At the r2SCAN+rVV10+SOC level, Sn_Sb^{×} (site 2 of 2) in SnSc8Sb5 in I-4, tetragonal (28-atom simulation cell, with respect to the elemental phases) (remark: doubtful: it includes the strain energy of another functional's geometry) shows a formation enthalpy of 0.63 eV. At the HSE06 hybrid DFT level, Ga_In^{×} in ordered MgIn1.5Ga0.5O4 in R-3m, rhombohedral (56-atom simulation cell, with respect to the elemental phases) (remark: doubtful: it includes the strain energy of another functional's geometry) shows a formation enthalpy of -0.89 eV. At the HSE06 hybrid DFT level, a neutral Ca vacancy (9-fold site) in Ca5Cu2In in Fmmm (32-atom cell, from the pure elements) (remark: doubtful: it includes the strain energy of another functional's geometry) shows a formation enthalpy of 1.65 eV. At the DFT (PBEsol) level, V_In^{×} in InAu5Ca4 in P4/mmm, tetragonal (40-atom simulation cell, with respect to the elemental phases) shows a formation enthalpy of 0.82 eV.